Q: What does r2SCAN give for the TaCo2B4(001) surface (Immm, No. 71) (ISPIN = 1)?
A: The WF is 5.0 eV.

Q: What does r2SCAN give for the (130) surface of Y4AgS2 (Cmcm)?
A: The WF is 3.1 eV.

Task: estimate the r2SCAN result for the Sc3AuN(130) surface (Imma, No. 74).
Answer: WF 3.0 eV

Task: estimate the r2SCAN result for the (11-21) surface of GdFeNi4 (P-6m2).
Answer: WF 4.1 eV

Q: What does r2SCAN give for the ZrTiZn2(110) surface (P4/mmm, No. 123)?
A: The WF is 4.2 eV.

Task: estimate the r2SCAN result for the Sc2CoIr5B2(311) surface (P4/mbm, No. 127) (ISPIN = 1).
Answer: WF 4.5 eV

Task: estimate the r2SCAN result for the YMoC2(100) surface (Pnma, No. 62).
Answer: WF 4.1 eV

Task: estimate the r2SCAN result for the CaPd2In(10-12) surface (P6_3/mmc, No. 194).
Answer: WF 3.6 eV

Q: What does r2SCAN give for the Ti2CuGa(311) surface (P4/mmm, No. 123)?
A: The WF is 3.9 eV.

Task: estimate the r2SCAN result for the Hf2Ti2N3(201) surface (C2/m, No. 12).
Answer: WF 3.4 eV

Q: What does r2SCAN give for the NbPdSi(112) surface (Pnma, No. 62)?
A: The WF is 4.7 eV.

Q: What does r²SCAN+rVV10 give for the Hf3Sn(120) surface (P4_2/n, No. 86)?
A: The WF is 3.8 eV.

Task: estimate the r2SCAN result for the Sc5Sn(001) surface (Cmcm, No. 63).
Answer: WF 3.7 eV

Q: What does r2SCAN give for the Ti5Os(010) surface (Cmmm, No. 65)?
A: The WF is 4.3 eV.

Q: What does r2SCAN give for the LiMg3Rh2(100) surface (Fd-3m, No. 227)?
A: The WF is 3.7 eV.

Q: What does rev-vdW-DF2 give for the (001) surface of ZrTiTe4 (P2/m)?
A: The WF is 5.1 eV.

Task: estimate the r2SCAN result for the La2MgPd2(211) surface (P4/mbm, No. 127).
Answer: WF 3.0 eV

Task: estimate the r²SCAN+rVV10 result for the Ti5Bi(40-1) surface (P2_1/m, No. 11).
Answer: WF 3.7 eV

Task: estimate the r2SCAN result for the Sr7In3N2(041) surface (Cmmm, No. 65).
Answer: WF 2.5 eV

Task: estimate the r²SCAN+rVV10 result for the face-centered cubic metallic lead(331) surface.
Answer: WF 3.9 eV
Experiment gives Pb (Fm-3m) a work function of 4 eV (approximate value).

Task: estimate the r²SCAN+rVV10 result for the Hf4O(010) surface (Cmce, No. 64).
Answer: WF 3.8 eV

Q: What does PBEsol give for the Ti4MoTe4(110) surface (I4/m, No. 87)?
A: The WF is 3.6 eV.

Task: estimate the r2SCAN result for the SrLaAuSi3(111) surface (Fmmm, No. 69).
Answer: WF 3.3 eV

Q: What does r2SCAN give for the Au2CdSn(011) surface (P2_1/m, No. 11)?
A: The WF is 4.3 eV.

Task: estimate the r2SCAN result for the (0001) surface of Zr2Al4C5 (R-3m).
Answer: WF 4.3 eV

Task: estimate the r2SCAN result for the HfTiAl(10-12) surface (P6_3/mmc, No. 194).
Answer: WF 4.0 eV

Task: estimate the r2SCAN result for the Ce2Cu2Zn(11-2) surface (C2/m, No. 12).
Answer: WF 2.9 eV

Q: What does r2SCAN give for the tungsten digermanide(11-20) surface (P6_222, No. 180)?
A: The WF is 4.4 eV.

Q: What does r2SCAN give for the (11-1) surface of La2Rh2In (C2/c)?
A: The WF is 3.1 eV.

Task: estimate the r2SCAN result for the Sc2Ti3Ge4(100) surface (P2_1/c, No. 14).
Answer: WF 4.8 eV

Q: What does r2SCAN give for the Tb2PdAg(110) surface (P4/mmm, No. 123)?
A: The WF is 3.2 eV.

Q: What does r2SCAN give for the YPt4In4(10-10) surface (P6_3/mmc, No. 194)?
A: The WF is 3.9 eV.